DFT results

We ran r²SCAN on Sn-119 Mossbauer data on Mg<sub>3</sub>RuRh<sub>2</sub>Sn<sub>3</sub> in #189 and found that its Sn isomer shift δ (vs. CaSnO<sub>3</sub> or SnO<sub>2</sub>) is 1.73 mm/s, its quadrupole splitting ΔE<sub>Q</sub> of Sn is -1.27 mm/s, its Sn-site V<sub>zz</sub> is 13.7 ×10²¹ V/m² and its tin electric field gradient (EFG) asymmetry parameter is 0.89.
We ran r²SCAN on Na<sub>2</sub>U<sub>2</sub>ZrS<sub>6</sub> in #12 and found that its nearest-neighbour Zr–S distance is 2.60 angstrom, its nearest-neighbour U–S distance is 2.77 angstrom and its nearest-neighbour Na–S distance is 2.88 angstrom.
When C<sub>13</sub>H<sub>17</sub>NO<sub>4</sub>S in #4 is calculated with r2SCAN+rVV10, the effective mass of electrons is 25.00 m_e.
We ran r²SCAN on HfFe<sub>2</sub>P<sub>2</sub> in #164 and found that its bare plasma frequency ω<sub>pl</sub> is 2.73 eV, its v<sub>F</sub>,rms is 2.71 ×10⁵ m/s, its ρλ is 19.0 ×10⁻¹⁶ Ω m², its smallest principal plasma frequency is 2.72 eV, its largest intraband plasma frequency is 2.74 eV and its product of bulk resistivity and mean free path (ρ<sub>0λ</sub>) along the optimal axis is 18.9 ×10⁻¹⁶ Ω m².
We ran r2SCAN with spin–orbit coupling on C<sub>8</sub>H<sub>8</sub>F<sub>6</sub>N<sub>2</sub>O<sub>4</sub>S<sub>2</sub> in #9 and found that its spin splitting of the valence band is 0.00 meV and its magnitude of the conduction-band spin splitting is 0.00 meV.
When Ba<sub>2</sub>Mg<sub>12</sub>Al<sub>5</sub> in #166 is calculated with r²SCAN, the real dielectric function ε<sub>1</sub>(633 nm) is -22 and the imaginary dielectric function ε<sub>2</sub>(633 nm) is 26.
We ran r²SCAN on YSc<sub>5</sub>In<sub>2</sub> in #55 and found that its ρλ figure of merit along the worst transport axis is 29.5 ×10⁻¹⁶ Ω m² and its spin polarization of the current is 22 %.
We ran HSE on ordered Cs<sub>0.5</sub>K<sub>0.5</sub>SnSb in #156 and found that its theoretical energy gap is 0.7 eV.